1. Y₆Rh₅Pd(010) slab (Cmmm), 7.2 Å film: HSE (remark: doubtful) density of states within about 0.2 eV of the Fermi level 0.458 states/eV per atom
2. Sc₅CN₄(001) slab (I4/m), 6.7 Å film: GGA-PBEsol density of states within about 0.2 eV of the Fermi level 0.381 states/eV per atom
3. SrMg2PtIn (I4mm), (100) surface, 6.6 Å film: r²SCAN density of states within about 0.2 eV of the Fermi level 0.547 states/eV per atom
4. Sc2ZrIn (I4/mmm): BEEF-vdW density of states within about 0.2 eV of the Fermi level 1.340 states/eV per atom, mean Fermi velocity 2.181 10⁵ m/s
5. HfPdSi(010) slab (P2₁/m), 7.8 Å film: GGA-PBEsol density of states within about 0.2 eV of the Fermi level 0.561 states/eV per atom
6. MoNi₂(001) slab (Cmcm), 6.2 Å film: GGA-PBEsol density of states within about 0.2 eV of the Fermi level 0.844 states/eV per atom
7. Rh₄Co₅(100) slab (I4/mmm), 7.7 Å film: rMS-RPBEl density of states within about 0.2 eV of the Fermi level 1.078 states/eV per atom, spin polarisation near the Fermi level -13.82 %, largest spin moment on one atom 2.067 μB
8. MnPd₃Ga₂(110) slab (P4/mmm), 4.4 Å film: GGA-PBEsol density of states within about 0.2 eV of the Fermi level 0.512 states/eV per atom, largest spin moment on one atom 4.015 μB
9. ZrTiSn(101̄0) slab (P6̄2m), 12.9 Å film: HSE density of states within about 0.2 eV of the Fermi level 0.606 states/eV per atom
10. NbInS₂(112̄0) slab (P6̄m2), 9.8 Å film: HSE (remark: doubtful) density of states within about 0.2 eV of the Fermi level 0.273 states/eV per atom
11. IrB, (100) film, about 8 Å thick, with Pt for the outermost Ir: HSE03 density of states within about 0.2 eV of the Fermi level 0.239 states/eV per atom
12. Sc3Mo4 (I4/mmm): BEEF-vdW density of states within about 0.2 eV of the Fermi level 0.991 states/eV per atom
13. La₂H₅(110) slab (I4₁/amd), 7.8 Å film: GGA-PBEsol density of states within about 0.2 eV of the Fermi level 0.284 states/eV per atom
14. Mg5In2Sn2 (C2/m): SOGGA density of states within about 0.2 eV of the Fermi level 0.407 states/eV per atom
15. CrRh₃(0001) slab (P6₃/mmc), 8.4 Å film: PBEsol+SOC density of states within about 0.2 eV of the Fermi level 1.376 states/eV per atom, largest spin moment on one atom 2.767 μB, largest orbital moment on one atom, in size 0.025 μB
16. Sc₅Pd₄Al (P4/mmm): HSE density of states within about 0.2 eV of the Fermi level 0.458 states/eV per atom
17. SrPt₂Ge(101̄0) slab (P6₃/mmc), 7.5 Å film: GGA-PBEsol (remark: doubtful) density of states within about 0.2 eV of the Fermi level 0.549 states/eV per atom
18. WSnS₄ (C2/m), 2D form, 4 layers: r2SCAN+rVV10 density of states within about 0.2 eV of the Fermi level 0.263 states/eV per atom
19. Hf₂Au₃ (P4/nmm): rev-vdW-DF2 density of states within about 0.2 eV of the Fermi level 0.330 states/eV per atom
20. YPtSn(101̄0) slab (P6̄2m), 6.4 Å film: SOGGA (remark: doubtful) density of states within about 0.2 eV of the Fermi level 0.691 states/eV per atom
21. Sc₄Ir₂Si(101̄1) slab (R3̄m), 15.4 Å film: vdW-DF-cx density of states within about 0.2 eV of the Fermi level 0.632 states/eV per atom
22. Mn₂Fe₃Al₄(101̄0) slab (P3̄m1), 7.1 Å film: r²SCAN density of states within about 0.2 eV of the Fermi level 0.568 states/eV per atom, spin polarisation near the Fermi level -32.67 %, largest spin moment on one atom 3.812 μB
23. CoAl3 (P63/mmc): LDA density of states within about 0.2 eV of the Fermi level 0.201 states/eV per atom
24. Zr2PtGe, (010) film, about 8 Å thick (on the ordered crystal's own axes), with Pd for the outermost Pt: HSE density of states within about 0.2 eV of the Fermi level 0.495 states/eV per atom
25. BaCa₂Zn₂Ga₂(112̄0) slab (R3̄m), 4.5 Å film: r²SCAN density of states within about 0.2 eV of the Fermi level 0.534 states/eV per atom
26. Ba₂AuO₄ (I4/mmm): r²SCAN density of states within about 0.2 eV of the Fermi level 0.077 states/eV per atom
27. Ca₂AuGe₂(010) slab (C2/m), 8.9 Å film: r2SCAN+SOC density of states within about 0.2 eV of the Fermi level 0.358 states/eV per atom
28. CaIrSn, slab cut parallel to the (100) plane, about 11 Å thick (on the ordered crystal's own axes): r²SCAN density of states within about 0.2 eV of the Fermi level 0.508 states/eV per atom
29. TiNbAu (P4/nmm), (100) surface, 8.3 Å film: GGA-PBEsol density of states within about 0.2 eV of the Fermi level 0.960 states/eV per atom
30. La₂Ir₂Pt₂P₃(100) slab (I4̄m2), 8.2 Å film: r²SCAN density of states within about 0.2 eV of the Fermi level 0.454 states/eV per atom
31. MnNi₄Ge, slab cut parallel to the (100) plane, about 11 Å thick (on the ordered crystal's own axes), with Pd for the outermost Ni: HSE density of states within about 0.2 eV of the Fermi level 0.217 states/eV per atom, spin polarisation near the Fermi level -2.59 %, largest spin moment on one atom 4.043 μB
32. La₃Ti₂N₆, slab cut parallel to the (101) plane, about 8 Å thick (on the ordered crystal's own axes): r²SCAN density of states within about 0.2 eV of the Fermi level 0.278 states/eV per atom